1. Hf2N (dihafnium nitride) (Pnnm, No. 58), (010) face, film 13.6 angstroms in thickness: PET-OMat-S (machine-learned potential) γ_surf 2.14 J/m^2
2. AgNiPt2 (R-3m, No. 166), (11-20) face, film 8.2 angstroms in thickness: DFT-PBEsol γ_surf 2.08 J/m^2
3. Pt8Nb (I4/mmm, No. 139), (001) face, film 7.8 angstroms in thickness: DFT-r2SCAN γ_surf 2.33 J/m^2
4. NiCaAsN (P4/nmm, No. 129), (100) face, film 7.3 angstroms in thickness: DFT-HSE06 (remark: doubtful: it includes the strain energy of another functional's geometry) γ_surf 1.09 J/m^2
5. Hf2Co2In (P4/mbm), (100) surface, 10.6 Å film: DFT-r2SCAN γ_surf 1.91 J/m^2
6. NiPt2 (I4/mmm, No. 139), (001) face, film 16.5 angstroms in thickness: DFT-PBEsol γ_surf 2.05 J/m^2
7. Al4AgNi3 (P4/mmm, No. 123), (110) face, film 6.1 angstroms in thickness: r2SCAN+rVV10 γ_surf 1.76 J/m^2
8. Rh6MnCr5 (Cmmm, No. 65), (010) face, film 11.3 angstroms in thickness: DFT-PBEsol (remark: not the ground state; doubtful) γ_surf 3.14 J/m^2